Computed values

a Ta monomer on Al(110) was studied in r²SCAN+rVV10 (remark: the adatom is metastable, as it's lower once it enters or rearranges the surface), where its distance to the nearest Al atom (at its lowest site) equals 2.56 Å, its height above the clean surface's outermost atom (at its lowest site) equals 0.95 Å, its Bader charge (at its lowest site) equals -1.73 e and its magnitude of its Hirshfeld spin moment (at its lowest site) equals 0.00 μB.